Compound	Symmetry	Theory	Remark	Formation energy referenced to the Cmmm phases of Fe$_{3}$Co$_{2}$Ni and Fe$_{3}$Co$_{2}$Pt [meV/atom]
monoclinic Fe$_{6}$Co$_{4}$NiPt	C2/m	PBE	doubtful: the cell and its end members may not have kept one structure	5.277